Computed values

compound  symmetry  system  theory  enthalpy of formation [eV/atom]  experimental value
CeMn2  Fd-3m  -  r²SCAN  0.01  -
Ag7Ni2Cl11  C2/m  -  r²SCAN+U  -0.70  -
LiLaAu2  Fm-3m  -  r²SCAN  -0.69  -
Cr5MnB4  P4/m  nonmagnetic calculation  PBE  -0.43  -
Ta4C2N  P6_3/mmc  -  r²SCAN  -0.83  -
PdTaNbS6  Cm  -  rev-vdW-DF2  -0.88  -
MgBe4TeSe4  P2_1  -  HSEsol  -0.93  -
magnesium dihydroxide  Cm  -  r²SCAN+rVV10  -1.86  Mg(OH)2 (brucite, P-3m1): formation enthalpy = -924.5 kJ/mol (298 K, calorimetry)
RbLiMn2Bi2  P4/nmm  -  r²SCAN+rVV10  -0.33  -
TiNi2Zn  Fm-3m  -  r²SCAN  -0.41  -
TiReF8  Cmmm  -  HSE06  -2.77  -
Mn2Fe6O11  P1  -  r²SCAN+rVV10  -1.70  -
KTi2VO6  Cmcm  -  r²SCAN+rVV10  -3.03  -
TlAsO3  R-3  nonmagnetic calculation  r²SCAN  -1.25  -
Ta3B2C2  Immm  -  PBE  -0.12  -
YAgS2  R-3m  -  PBEsol  -1.33  -